Computed values

Formula	Case	Functional	Remark	Result
ZnSe (F-43m) with I on 6.25% of the Se sites (1.4×10²¹ cm⁻³)	periodic array of neutral dopants, at the undoped r2SCAN lattice, no spin-orbit coupling	HSE06 on r²SCAN geometries	not checked against measurements	dopant scattering potential for electrons (rms matrix element times cell volume, between states 1.11 Å⁻¹ apart and 1.25 eV from the band edge) 25 eV Å³
c-ZnS:Cl (F-43m) with Cl_S on 6.25% of S sites, 1.6×10²¹ cm⁻³	without spin-orbit coupling, periodic arrangement of neutral dopant atoms, undoped bulk r2SCAN cell dimensions	LAK on r²SCAN geometries	not checked against measurements	dopant scattering potential for electrons (rms matrix element times cell volume, between states 1.17 Å⁻¹ apart and 1.21 eV from the band edge) 42 eV Å³
MgZnO2 (Pmc21) with 3.12% of the O sites occupied by Cl (1.3×10²¹ cm⁻³)	ordered alloy, periodic array of neutral dopants, site beside 2 Mg and 2 Zn, at the undoped r2SCAN lattice, site symmetry m, no spin-orbit coupling	HSE06 on r²SCAN geometries	not checked against measurements; another form is close in energy, and other methods may prefer it	dopant scattering potential for electrons (rms matrix element times cell volume, between states 0.74 Å⁻¹ apart and 1.26 eV from the band edge) 14 eV Å³
3C-SiC (F-43m) with Se on 6.25% of the C sites (3.0×10²¹ cm⁻³)	periodic array of neutral dopants, at the undoped r2SCAN lattice, no spin-orbit coupling	HSE06 on r²SCAN geometries	not checked against measurements	dopant scattering potential for electrons (rms matrix element times cell volume, between states 1.44 Å⁻¹ apart and 0.00 eV from the band edge) 160 eV Å³
Zn2SnO4 (P4122) with Ta on 12.5% of the Sn sites (1.5×10²¹ cm⁻³)	periodic array of neutral dopants, at the undoped r2SCAN lattice, no spin-orbit coupling	HSE06 on r²SCAN geometries	not checked against measurements	dopant scattering potential for electrons (rms matrix element times cell volume, between states 0.81 Å⁻¹ apart and 1.69 eV from the band edge) 52 eV Å³
2H-MoSe2 (P63/mmc) with Re on 4.17% of the Mo sites (6.7×10²⁰ cm⁻³)	bulk layered crystal, periodic array of neutral dopants, at the undoped r2SCAN+rVV10 lattice, no spin-orbit coupling	HSE06 on r²SCAN+rVV10 geometries	not checked against measurements	dopant scattering potential for electrons (rms matrix element times cell volume, between states 0.63 Å⁻¹ apart and 0.01 eV from the band edge) 22 eV Å³
rutile GeO2 (P42/mnm) with Ta on 4.17% of the Ge sites (1.5×10²¹ cm⁻³)	periodic array of neutral dopants, at the undoped r2SCAN lattice, no spin-orbit coupling	r²SCAN	not checked against measurements; dopant states pin the Fermi level, so the carrier count is an estimate	dopant scattering potential for electrons (rms matrix element times cell volume, between states 0.73 Å⁻¹ apart and 1.54 eV from the band edge) 26 eV Å³
MgZnO2 (Pmc21) with Nb on 12.5% of the Mg sites (2.6×10²¹ cm⁻³)	ordered alloy, periodic array of neutral dopants, at the undoped r2SCAN lattice, no spin-orbit coupling	HSE06 on r²SCAN geometries	not checked against measurements	dopant scattering potential for electrons (rms matrix element times cell volume, between states 0.96 Å⁻¹ apart and 1.88 eV from the band edge) 26 eV Å³